Simulation summary

| Compound | Symmetry | Theory | Volume [Å³ per atom] |
|---|---|---|---|
| SnHfO4 | #65 | GGA-PBEsol | 12.4 |
| ordered Sn0.25Si0.25Ge0.5 | #115 | r²SCAN | 24.8 |